Simulation summary

Crystal, Space group, Case, Method, Remark, Result
In4TeSe2S, No. 8, "(100) biaxial strain, ε = -4.5%", rVV10, -, min. optical phonon freq. at Γ (imag. as negative) 36.86 cm⁻¹
TaWCSe2, No. 156, -, rev-vdW-DF2, -, formation energy -0.56 eV atom⁻¹
ordered Hf0.75Zr0.25, No. 221, -, HSE06 hybrid DFT, -, DOS within ~0.2 eV of E_F 1.153 states/eV per atom; mean Fermi speed 4.235 10⁵ m/s
RuAsTe, No. 14, -, BEEF-vdW, -, volume per atom 20.6 Å^3/atom
As2O2Se, No. 139, -, MACE-MPA-0 (machine-learned potential), -, volume per atom 14.8 Å^3/atom
BaPdZn2, No. 166, "(0001) biaxial strain, ε = +2.4%", HSE12s+SOC, -, computed electronic band gap 0.00 eV
Li2CdGeSe2Te2, No. 42, "(010) biaxial strain, ε = +2%", PBEsol+D3, -, min. optical phonon freq. at Γ (imag. as negative) 32.66 cm⁻¹
Hf2ZrTi3Nb3Pd3, No. 35, -, optB86b-vdW, doubtful: it includes the strain energy of another functional's geometry, formation energy -0.34 eV atom⁻¹